Simulation summary

When BaAgSn2 (space group Cmcm) is calculated with DFT-r2SCAN, the optical dielectric constant (real part, 633 nm) is 2.9 and the imaginary part of the relative permittivity at 633 nm is 14.
We ran DFT-r2SCAN on monoclinic yttrium tungsten nitride (YWN₃) (space group #6) and found that its first-neighbor distance r(W–N) is 1.78 angstrom and its first-neighbor distance r(Y–N) is 2.27 angstrom.